Computed values

Q: What does r2SCAN+rVV10 give for C26H16N6 (P-1)?
A: The mean C Bader volume is 10.2 Å³, the mean H Bader volume is 6.3 Å³ and the mean N Bader volume is 22.7 Å³.